## Rh in Fm-3m, free-standing 0.95 nm thick (100) film, 5 atomic layers
DFT-r2SCAN results
remark: this method missed its lab check on elements' work functions
work function Φ: 5.12 eV

## cubic NiSi₂ in No. 225, unsupported nanowire of diameter 1.05 nm with its axis along [100], made, 36 atoms per unit cell, composition Ni₁₂Si₂₄
RPBE on rescaled r2SCAN geometries results
remark: this method missed its lab check on elements' work functions
work function Φ: 4.40 eV

## an adlayer of NO on Al-terminated γ-TiAl(110), 1.37 nm² cell
rev-vdW-DF2 results
remark: at best metastable in rev-vdW-DF2; the program warned about an electronic state
work function at a coverage of 11.7 per nm²: 5.81 eV

## one Na atom on substrate-free graphene with a complex of one C vacancy and 3 N substitutionals on its rim sites, adsorption geometry, 71-atom sheet under periodic boundary conditions
r2SCAN+rVV10 results
φ on the metal-atom side: 3.50 eV